Simulation summary

θ-Al2O3 (C2/m), Hf–Mg complex (Hf_Al–Mg_Al)
functional: DFT-r2SCAN
(0/−) CTL above the VBM: 5.26 eV
(−/2−) CTL above the VBM: 5.39 eV

Zn2GaPN4 (I-4), Ga vacancy
functional: r2SCAN with HSE06 band edges
(0/−) CTL above the VBM: 1.50 eV
(0/−) CTL below the CBM: 2.38 eV
(2−/3−) CTL above the VBM: 2.25 eV
(2−/3−) CTL below the CBM: 1.63 eV

sillenite Bi12GeO20, Ge on the Bi site
functional: DFT-HSE06
(+/−) CTL above the VBM: 2.39 eV
(+/−) CTL below the CBM: 1.23 eV

ScBa2O3F (I4mm), Sc vacancy defect
functional: r2SCAN with HSE06 band edges
(3+/2+) CTL above the VBM: 0.52 eV
(3+/2+) CTL below the CBM: 4.52 eV
(2+/+) CTL above the VBM: 0.74 eV
(2+/+) CTL below the CBM: 4.29 eV
(2−/3−) CTL above the VBM: 1.92 eV
(2−/3−) CTL below the CBM: 3.12 eV

AgLa3O6 (P2/m), Ag on the La site, Wyckoff 2n, x = 0.39, y = 0.5, z = 0.23
functional: DFT-HSE06
(0/−) CTL above the VBM: 1.94 eV
(0/−) CTL below the CBM: 0.53 eV

zincblende ZnSe, Mo replacing Zn
functional: r2SCAN with HSE06 band edges
(2+/+) CTL above the VBM: 0.90 eV
(2+/+) CTL below the CBM: 1.51 eV
(+/0) CTL above the VBM: 1.93 eV
(+/0) CTL below the CBM: 0.49 eV

CaGeSiO5 (C2/c), interstitial H
functional: r2SCAN with HSE06 band edges
remark: further charges may be stable
(+/−) CTL above the VBM: 4.53 eV
(+/−) CTL below the CBM: 1.19 eV

β-Zn2P2O7 (C2/m), Al on Zn's site
functional: r2SCAN with HSE06 band edges
remark: further charges may be stable
(+/0) CTL above the VBM: 5.39 eV
(+/0) CTL below the CBM: 0.55 eV

AcBi3S6 (P21/m), interstitial S
functional: r2SCAN+rVV10 with HSE06 band edges
remark: further charges may be stable
(4+/3+) CTL above the VBM: 0.26 eV
(4+/3+) CTL below the CBM: 1.78 eV
(3+/2+) CTL above the VBM: 0.32 eV
(3+/2+) CTL below the CBM: 1.72 eV
(2+/0) CTL above the VBM: 0.89 eV
(2+/0) CTL below the CBM: 1.15 eV

M-type TaHoO4, O interstitial
functional: DFT-HSE06
remark: further charges may be stable; 4f levels left out
(2+/0) CTL above the VBM: 0.79 eV
(2+/0) CTL below the CBM: 4.93 eV
(0/2−) CTL above the VBM: 2.87 eV
(0/2−) CTL below the CBM: 2.84 eV

beta-Ga2O3 (C2/m), N on O's site next to interstitial H
functional: DFT-HSE06
remark: N_O–H_i(+5) may not be converged
(5+/3+) CTL above the VBM: 0.70 eV
(5+/3+) CTL below the CBM: 3.48 eV

BaTeS3 (Pnma), Cl on S's site, site 4c at 0.13 0.25 0.56
functional: DFT-HSE06
(+/0) CTL above the VBM: 1.46 eV
(+/0) CTL below the CBM: 1.22 eV
(0/−) CTL above the VBM: 1.65 eV
(0/−) CTL below the CBM: 1.04 eV

InZnGeAs3 (Cm), As vacancy defect, 2a site at (0.51, 0, 0.23)
functional: r2SCAN+rVV10 with HSE06 band edges
remark: further charges may be stable
(+/0) CTL above the VBM: 0.23 eV
(+/0) CTL below the CBM: 0.07 eV

ordered Hg0.25Zn0.75Se (Pmn2_1), Zn vacancy defect, 2a site at (0, 0.83, 0.49)
functional: r2SCAN+rVV10 with HSE06 band edges
(2+/0) CTL above the VBM: 0.04 eV
(2+/0) CTL below the CBM: 1.66 eV
(0/2−) CTL above the VBM: 0.58 eV
(0/2−) CTL below the CBM: 1.11 eV

Pr2O2Te (I4/mmm), O on the Te site
functional: DD-RSH-CAM
remark: 4f levels left out
(2+/0) CTL above the VBM: 0.84 eV
(2+/0) CTL below the CBM: 1.83 eV

BaIn2Se4 (Fddd), interstitial Se
functional: r2SCAN+rVV10 with HSE06 band edges
(2+/+) CTL above the VBM: 0.34 eV
(2+/+) CTL below the CBM: 2.33 eV
(+/0) CTL above the VBM: 0.50 eV
(+/0) CTL below the CBM: 2.17 eV
(0/2−) CTL above the VBM: 1.74 eV
(0/2−) CTL below the CBM: 0.94 eV

TiCa4N4 (P-1), H interstitial defect
functional: r2SCAN with HSE06 band edges
remark: further charges may be stable
(+/−) CTL above the VBM: 1.40 eV
(+/−) CTL below the CBM: 1.08 eV

Hg2MgTe3 (Cc), Hg vacancy defect, 4a site at (0.0, 0.42, 1.0)
functional: r2SCAN+rVV10 with HSE06 band edges
remark: further charges may be stable
(2+/0) CTL above the VBM: 0.02 eV
(2+/0) CTL below the CBM: 1.03 eV
(0/2−) CTL above the VBM: 0.34 eV
(0/2−) CTL below the CBM: 0.71 eV

Tl3Cu3Ta2S8 (C2), Ta on Cu's site, site 4c at 0.13 0.25 0.68
functional: r2SCAN+rVV10 with HSE06 band edges
(0/−) CTL above the VBM: 2.36 eV
(0/−) CTL below the CBM: 0.26 eV

Sr3P14 (P21/c), interstitial H
functional: r2SCAN with HSE06 band edges
(+/−) CTL above the VBM: 1.70 eV
(+/−) CTL below the CBM: 0.85 eV

ordered Mg0.75Hg0.25S (P-43m), S on the Hg site
functional: DFT-HSE06
(3+/2+) CTL above the VBM: 0.17 eV
(3+/2+) CTL below the CBM: 2.81 eV
(2+/+) CTL above the VBM: 0.46 eV
(2+/+) CTL below the CBM: 2.52 eV
(+/0) CTL above the VBM: 0.90 eV
(+/0) CTL below the CBM: 2.08 eV

BeZn3S4 (I-42m), Zn on the S site
functional: DFT-HSE06
(−/2−) CTL above the VBM: 3.78 eV
(−/2−) CTL below the CBM: 0.22 eV

wurtzite AlN (P6_3mc), Ge–vacancy complex (Ge_Al–Vac_N)
functional: DFT-HSE06
(3+/2+) CTL above the VBM: 0.02 eV
(3+/2+) CTL below the CBM: 5.58 eV
(2+/+) CTL above the VBM: 3.00 eV
(2+/+) CTL below the CBM: 2.59 eV
(+/0) CTL above the VBM: 3.41 eV
(+/0) CTL below the CBM: 2.19 eV

YLa3O6 (R-3), Y interstitial
functional: DFT-HSE06
remark: further charges may be stable
(3+/2+) CTL above the VBM: 4.08 eV
(3+/2+) CTL below the CBM: 1.31 eV
(2+/+) CTL above the VBM: 4.91 eV
(2+/+) CTL below the CBM: 0.47 eV

monoclinic ZrO2 (P21/c), La on Zr's site next to interstitial F
functional: DFT-HSE06
remark: La_Zr–F_i(+1) can rearrange into a lower defect; the host may rearrange around La_Zr–F_i(+1); a lower state of La_Zr–F_i(+1) may be missing; the host may rearrange around La_Zr–F_i(0)
(+/0) CTL above the VBM: 0.48 eV
(+/0) CTL below the CBM: 4.73 eV

Cu2BeSiTe4 (I-42m), Be on Cu's site
functional: r2SCAN+rVV10 with HSE06 band edges
(+/0) CTL above the VBM: 0.79 eV
(+/0) CTL below the CBM: 0.03 eV

ordered CdSe0.2S0.8 (R3m), Se vacancy defect
functional: DD-RSH-CAM
remark: further charges may be stable
(2+/0) CTL above the VBM: 1.22 eV
(2+/0) CTL below the CBM: 1.00 eV

LaSi2P6 (Cmc2_1), S replacing P, site 8b, x/a = 0.21, y/b = 0.12, z/c = 0.04
functional: DFT-HSE06
remark: further charges may be stable
(+/−) CTL above the VBM: 1.30 eV
(+/−) CTL below the CBM: 0.15 eV

Ag2SiO3 (P2_12_12_1), As replacing Si
functional: DFT-HSE06
(+/0) CTL above the VBM: 1.93 eV
(+/0) CTL below the CBM: 0.09 eV

InGaZnO4 (P2/m), N on O's site next to a vacancy of Ga, an ordered alloy
functional: DFT-r2SCAN
remark: the host may rearrange around N_O–v_Ga(+1); the host may rearrange around N_O–v_Ga(0)
(+/0) CTL above the VBM: 1.27 eV

Mg5BaAs4 (P-3m1), Mg vacancy defect, Wyckoff 2d, x = 1/3, y = 2/3, z = 0.66
functional: r2SCAN with HSE06 band edges
remark: further charges may be stable
(4+/−) CTL above the VBM: 0.03 eV
(4+/−) CTL below the CBM: 1.36 eV
(−/2−) CTL above the VBM: 0.04 eV
(−/2−) CTL below the CBM: 1.34 eV

TiSrSiO5 (C2/c), N replacing O, 8f site at (0.19, 0.43, 0.9)
functional: DFT-HSE06
remark: further charges may be stable
(3+/2+) CTL above the VBM: 1.36 eV
(3+/2+) CTL below the CBM: 3.17 eV
(2+/+) CTL above the VBM: 2.30 eV
(2+/+) CTL below the CBM: 2.22 eV
(+/−) CTL above the VBM: 2.33 eV
(+/−) CTL below the CBM: 2.19 eV